Calculated properties

* Ni2Sn [P63/mmc], (10-12) surface, no spin: DFT (r2SCAN) E_surf 1.20 J/m2
* La17CrSn6O36 [P1], (1-10) facet: DFT (r2SCAN) E_surf 0.65 J/m2